Computed values

(10-10) Mg1 Pd3 Sc2 surface [P-3m1], 7.9 Å thick film | r2SCAN | average nearest-neighbor distance ⟨d_NN⟩ 2.701 Å | extent of the slab's atomic coordinates along the surface normal 6.575 Å | minimum atomic pair distance r_min 2.627 Å
Al1 Ni5 Se2 [I4/mmm], atomically thin sheet, 2-layer | r2SCAN+D3(BJ) | average nearest-neighbor distance ⟨d_NN⟩ 2.351 Å | z_max − z_min of the atomic positions 15.60 Å | average layer spacing d_avg 9.101 Å
Nb6 Ni7, (10-11)-oriented slab, ≈8 Å thick, Nb → Ti substitution at the outermost Nb sites | PBEsol | average nearest-neighbor distance ⟨d_NN⟩ 2.482 Å | z_max − z_min of the atomic positions 7.461 Å | substituent–host NN distance in the slab 2.505 Å
LaY2Sc2, (101) film, about 12 Å thick (on the ordered crystal's own axes), with Hf for the outermost Sc | PBEsol | average nearest-neighbor distance ⟨d_NN⟩ 3.154 Å | z_max − z_min of the atomic positions 10.67 Å | substituent–host NN distance in the slab 2.999 Å
(10-10) Ga1 In2 N3 surface [P-3m1], 8.3 Å thick film | r2SCAN | average nearest-neighbor distance ⟨d_NN⟩ 2.129 Å | extent of the slab's atomic coordinates along the surface normal 7.366 Å | minimum atomic pair distance r_min 1.930 Å
(110) Ir1 V3 surface [Fm-3m], 4.2 Å thick film | r2SCAN | average nearest-neighbor distance ⟨d_NN⟩ 2.394 Å | extent of the slab's atomic coordinates along the surface normal 1.921 Å | minimum atomic pair distance r_min 2.372 Å
(010) Ir1 Nb2 Pd1 Si2 surface [Pmc2₁], 22.0 Å thick film | r2SCAN | average nearest-neighbor distance ⟨d_NN⟩ 2.492 Å | extent of the slab's atomic coordinates along the surface normal 20.55 Å | minimum atomic pair distance r_min 2.376 Å
(11-20) Bi1 Ca2 Sb1 surface [R3m], 4.9 Å thick film | r2SCAN | average nearest-neighbor distance ⟨d_NN⟩ 3.072 Å | extent of the slab's atomic coordinates along the surface normal 2.843 Å | minimum atomic pair distance r_min 3.047 Å
Ag8Al [I4/mmm], (001) surface, 4.1 Å film | r2SCAN | average nearest-neighbor distance ⟨d_NN⟩ 2.774 Å | extent of the slab's atomic coordinates along the surface normal 2.084 Å | minimum atomic pair distance r_min 2.727 Å
(001) Ni1 Pt2 surface [I4/mmm], 11.0 Å thick film | PBEsol | average nearest-neighbor distance ⟨d_NN⟩ 2.572 Å | extent of the slab's atomic coordinates along the surface normal 8.923 Å | minimum atomic pair distance r_min 2.558 Å
AuBi2Sb [R-3m], (10-10) surface, 7.4 Å film | r2SCAN | average nearest-neighbor distance ⟨d_NN⟩ 2.853 Å | extent of the slab's atomic coordinates along the surface normal 6.609 Å | minimum atomic pair distance r_min 2.783 Å
(100) Co1 Ir3 surface [I4/mmm], 3.7 Å thick film | r2SCAN | average nearest-neighbor distance ⟨d_NN⟩ 2.541 Å | extent of the slab's atomic coordinates along the surface normal 1.947 Å | minimum atomic pair distance r_min 2.534 Å
W5Ag2 [C2/m], (110) surface, 4.4 Å film | r2SCAN | average nearest-neighbor distance ⟨d_NN⟩ 2.518 Å | extent of the slab's atomic coordinates along the surface normal 3.094 Å | minimum atomic pair distance r_min 2.387 Å
MgLaAgSi2 [I-4m2], (100) surface, 4.2 Å film | r2SCAN | average nearest-neighbor distance ⟨d_NN⟩ 2.586 Å | extent of the slab's atomic coordinates along the surface normal 3.315 Å | minimum atomic pair distance r_min 2.367 Å
(010) Sn2 Sr1 Zn2 surface [P2₁/m], 6.8 Å thick film | r2SCAN | average nearest-neighbor distance ⟨d_NN⟩ 2.862 Å | extent of the slab's atomic coordinates along the surface normal 5.113 Å | minimum atomic pair distance r_min 2.657 Å
LiSnBr3 [R3c], (11-20) surface, 14.4 Å film | PBEsol | average nearest-neighbor distance ⟨d_NN⟩ 2.654 Å | extent of the slab's atomic coordinates along the surface normal 13.47 Å | minimum atomic pair distance r_min 2.525 Å